Q: What does LDA give for lithium metatantalate [Cmcm]?
A: The energy per atom referenced to the R3c structure is 252.7 meV per atom.